Calculated properties

At the r2SCAN+D4 level, CuPS3 (P42/mnm) (+3.6% uniaxial strain along [001]) shows a strain energy of 5.154 meV atom⁻¹ and a uniaxial stress σ (positive in tension) of 2.343 GPa.